Calculated properties

compound, system, method, remark, metal off-centering along the armchair direction at s = 0.19 Å [Å], metal off-centering along the armchair direction at s = 0.43 Å [Å], metal off-centering along the armchair direction at s = 0.61 Å [Å], metal off-centering along the armchair direction at s = 0.83 Å [Å], metal off-centering along the armchair direction at s = 1.04 Å [Å], metal off-centering along the armchair direction at s = 1.24 Å [Å]
SnS-type SiGeSeTe monolayer with Si and Se on top and Ge and Te on the bottom, "whole-layer polarization reversal at constant lattice, s the path length counting all atoms", r2SCAN+rVV10, not checked against measurements, 0.46, 0.29, 0.15, 0.05, -0.11, -0.26